DFT results

RhAgP2O8 (C2/m, #12), +2% isotropic strain within the (001) plane / r2SCAN meta-GGA (remark: doubtful) / net magnetic moment: 0.07 μB per atom
MgTl2Se4 (P-42m) / DFT (PBEsol) / volume: 28.7 Å³ per atom
CuFe5Se8 (F-43m, #216) / PET-OMat-S (machine-learned potential) / shear modulus (Hill average): 3.33 GPa / Young's modulus (Hill average): 9.81 GPa / elastic constant C11: 80.23 GPa / elastic constant C12: 53.54 GPa / elastic constant C44: 0.59 GPa / Poisson's ratio (Hill average): 0.474
Sn3S4Se2, free-standing 2D crystal, in-plane strain: +1.5%, biaxial / r2SCAN meta-GGA (remark: doubtful) / mean electron effective mass: 0.37 electron masses
MgAg2MnO4 (P2/m, #10), -1.5% isotropic strain within the (001) plane / HSE06 hybrid DFT / longest distance from Ag to its first shell of neighbours: 2.093 Å / strain normal to the (001) plane: 0.542 %
Ag4In4Se5S3 (P1, #1), biaxially strained by +2% in the (001) plane, cell otherwise fixed / GW (G0W0@r2SCAN) / calculated band gap: 0.92 eV
CuTeAsSe (R3m, #160) / DFT (PBEsol) / formation energy: 0.03 eV per atom
ZrPd8 (I4/mmm, #139), at 4 GPa / vdW-DF3-opt2 / density of states within about 0.2 eV of the Fermi level: 0.933 states/eV per atom